Bi₃Mg₄Rb in P4/mmm
functional: HSE03
computed Eg: 0.89 eV

Y₂Ti₆N in P3̄m1, P = 3 GPa
functional: HSE
computed Eg: 0.00 eV

manganese aluminum in Pm3̄m, uniaxial ε_[111] = +1.5%, ε⊥ = 0
functional: HSE
computed Eg: 0.00 eV

Nb₃TaGa₄O₁₆ in C2, -1.2% uniaxial deformation along [001]
functional: evGW0@r2SCAN
computed Eg: 5.24 eV

Ba3Pd2P4 in C2/m
functional: HISS
computed Eg: 0.00 eV

Ag2SiSe3 in Cc, at 1.5 GPa
functional: HSE
computed Eg: 2.09 eV

C₂Cl₆Zn in P2₁/c, P = 2 GPa
functional: HSE06+D3
computed Eg: 4.66 eV

Y5O7 in C2/m
functional: r²SCAN
computed Eg: 0.00 eV

AgScSe₂ in P3m1
functional: HSE
computed Eg: 2.10 eV

NdHI₂ in R3m, in the LaHI₂ lattice
functional: mTASK
computed Eg: 1.00 eV

Au4Pb in I4/m
functional: r2SCAN+SOC
computed Eg: 0.00 eV

C₇H₅NS₅ in P1̄, -0.5% uniaxial deformation along [100]
functional: PBEsol+D3(BJ)
computed Eg: 1.03 eV

Al₄AgMn₃ in Pmmm
functional: GGA-PBEsol
computed Eg: 0.00 eV

zirconium pentatelluride in Cmcm, (001) biaxial strain, ε = -1%
functional: vdW-DF-C09
computed Eg: 0.00 eV
experimental value: ZrTe5 (Cmcm): band gap 0.01 eV (single crystal, approximate, chemical vapour transport grown, resistivity peak at 145 K)

half-Heusler NiMnSb in F-43m, +0.75% biaxial strain in the (001) plane
functional: GGA-PBEsol
computed Eg: 0.00 eV
experimental value: unstrained NiMnSb (C1_b half-Heusler, F-43m): band gap 0 eV (metallic, no gap)

Sn₂Ge₅Te₇ in R3̄m, +1% uniaxial deformation along [0001]
functional: DFT-LDA
remark: doubtful: so small a gap may close between the k-points
computed Eg: 0.06 eV

LiNa₃B₄C₄ in P6̄m2
functional: SCAN+rVV10
computed Eg: 0.31 eV

C₂₀H₁₇N₃O₃ in P1, P = 2 GPa
functional: HSE06+D3
computed Eg: 4.13 eV

Ru9Al in P-6m2, on the lattice of Ru9Co
functional: N12
computed Eg: 0.00 eV

AlSc₂InO₅ in P3m1
functional: AK13
computed Eg: 0.00 eV

Bi2Sb4SeTe8 in Cm
functional: evGW0@r2SCAN
computed Eg: 0.53 eV

davemaoite (calcium metasilicate) in Pm3̄m, uniaxial ε_[001] = -4.5%, ε⊥ = 0
functional: HSE
computed Eg: 6.56 eV

VSn2PtS8 in P2/m, -1.2% uniaxial strain along [100]
functional: PBEsol+DMFT
computed Eg: 0.00 eV

CsLaSTe in R3m
functional: HSEsol
computed Eg: 2.23 eV